Q: What does r²SCAN+rVV10 give for BaTe [Pm-3m] (absolute temperature 300 K)?
A: The median free path (heat carriers) is 7.2 nm, the median speed (heat carriers) is 2.1 km/s and the median lifetime (heat carriers) is 3.9 ps.

Task: estimate the r²SCAN+rVV10 result for In7AlAs8 [F-43m] (at 300 K).
Answer: median free path (heat carriers) 290 nm, median speed (heat carriers) 2.0 km/s and median lifetime (heat carriers) 150 ps

Task: estimate the r2SCAN result for Mg2ZnSe2S [Cmc21] (absolute temperature 600 K).
Answer: median free path (heat carriers) 63 nm, median speed (heat carriers) 2.2 km/s and median lifetime (heat carriers) 26 ps

Q: What does r²SCAN+U give for SrMnSbO6 [P312] (absolute temperature 600 K)?
A: The median free path (heat carriers) is 6.6 nm, the median speed (heat carriers) is 2.5 km/s and the median lifetime (heat carriers) is 2.5 ps.

Task: estimate the r²SCAN+U+rVV10 result for NiO2 [P63mc] (absolute temperature 600 K).
Answer: median free path (heat carriers) 82 nm, median speed (heat carriers) 5.2 km/s and median lifetime (heat carriers) 11 ps

Task: estimate the r2SCAN result for Tb3FeGaS7 [P63] (at 300 K).
Answer: median free path (heat carriers) 14 nm, median speed (heat carriers) 2.1 km/s and median lifetime (heat carriers) 5.8 ps

Task: estimate the r2SCAN result for V2C [P-3m1] (absolute temperature 600 K).
Answer: median free path (heat carriers) 58 nm, median speed (heat carriers) 4.0 km/s and median lifetime (heat carriers) 12 ps

Q: What does r2SCAN give for Al2MoO6 [P42/mnm] (at 600 K)?
A: The median free path (heat carriers) is 10 nm, the median speed (heat carriers) is 4.4 km/s and the median lifetime (heat carriers) is 1.9 ps.

Q: What does r2SCAN give for MgZnSnO4 [Imma] (absolute temperature 300 K)?
A: The median free path (heat carriers) is 140 nm, the median speed (heat carriers) is 3.5 km/s and the median lifetime (heat carriers) is 37 ps.

Q: What does r²SCAN+U give for CoSi(BO3)2 [R-3] (at 600 K)?
A: The median free path (heat carriers) is 17 nm, the median speed (heat carriers) is 4.9 km/s and the median lifetime (heat carriers) is 3.2 ps.

Task: estimate the r2SCAN result for Y3Au3Sb4 [I-43d] (absolute temperature 600 K).
Answer: median free path (heat carriers) 23 nm, median speed (heat carriers) 1.9 km/s and median lifetime (heat carriers) 12 ps

Q: What does r²SCAN+U give for Sr3Mn2O6 [R-3c] (at 600 K)?
A: The median free path (heat carriers) is 14 nm, the median speed (heat carriers) is 3.3 km/s and the median lifetime (heat carriers) is 3.4 ps.

Q: What does r2SCAN give for rutile RuO2 (absolute temperature 300 K)?
A: The median free path (heat carriers) is 110 nm, the median speed (heat carriers) is 4.2 km/s and the median lifetime (heat carriers) is 20 ps.

Task: estimate the r²SCAN+U result for MnPtTeO6 [P-31c] (absolute temperature 300 K).
Answer: median free path (heat carriers) 53 nm, median speed (heat carriers) 2.8 km/s and median lifetime (heat carriers) 18 ps

Q: What does r2SCAN give for LiRhS2 [P-3m1] (absolute temperature 300 K)?
A: The median free path (heat carriers) is 27 nm, the median speed (heat carriers) is 3.7 km/s and the median lifetime (heat carriers) is 6.5 ps.

Q: What does r2SCAN give for MgZrPd2Sb2 [I-42d] (absolute temperature 300 K)?
A: The median free path (heat carriers) is 75 nm, the median speed (heat carriers) is 2.4 km/s and the median lifetime (heat carriers) is 27 ps.

Task: estimate the r2SCAN result for Ba4Nb2WO12 [R3m] (at 600 K).
Answer: median free path (heat carriers) 6.4 nm, median speed (heat carriers) 2.6 km/s and median lifetime (heat carriers) 2.0 ps

Q: What does r2SCAN give for bixbyite Nd2O3 (absolute temperature 600 K)?
A: The median free path (heat carriers) is 69 nm, the median speed (heat carriers) is 2.7 km/s and the median lifetime (heat carriers) is 21 ps.

Q: What does r2SCAN give for Ca3HfZr2N6 [C2/m] (absolute temperature 300 K)?
A: The median free path (heat carriers) is 15 nm, the median speed (heat carriers) is 3.7 km/s and the median lifetime (heat carriers) is 4.7 ps.

Task: estimate the r2SCAN result for InNbO4 [P2/c] (absolute temperature 600 K).
Answer: median free path (heat carriers) 15 nm, median speed (heat carriers) 3.0 km/s and median lifetime (heat carriers) 4.5 ps

Q: What does r2SCAN give for alpha-Ti3SiC2 (absolute temperature 600 K)?
A: The median free path (heat carriers) is 24 nm, the median speed (heat carriers) is 4.8 km/s and the median lifetime (heat carriers) is 5.4 ps.

Q: What does r²SCAN+rVV10 give for Bi2Te3 [R3m] (absolute temperature 300 K)?
A: The median free path (heat carriers) is 50 nm, the median speed (heat carriers) is 1.4 km/s and the median lifetime (heat carriers) is 34 ps.

Q: What does r2SCAN give for Mg2ZnF6 [Pnnm] (absolute temperature 600 K)?
A: The median free path (heat carriers) is 11 nm, the median speed (heat carriers) is 2.8 km/s and the median lifetime (heat carriers) is 3.4 ps.

Task: estimate the r²SCAN+U result for SrCaCo(PO4)2 [P-1] (absolute temperature 300 K).
Answer: median free path (heat carriers) 17 nm, median speed (heat carriers) 2.8 km/s and median lifetime (heat carriers) 5.4 ps